Calculations on epsilon-HfH$_{2}$(100) (3.5 Å film) with r2SCAN yield a computed band-gap energy of 0.00 eV.
With HSE06, we obtain for TiBr$_{3}$Cl (space group C2) a computed band-gap energy of 2.74 eV.